Computed values

Formula	Case	Functional	Remark	net Bader charge of the titanium atom in the ground state [e]	Bader charge on Ti in the core-hole state, including the charge of the hole [e]
bare TiN (100) substrate	surface Ti atom (bonded to 5 N, and to F of the adsorbate; 0.1 Å above the adsorbate-free surface's top heavy atom) beside reacted CF (split into C (on N and Ti) and F (on Ti)), coverage 0.86 per nm²	r²SCAN on r²SCAN+rVV10 geometries	other products may be lower	2.04	1.68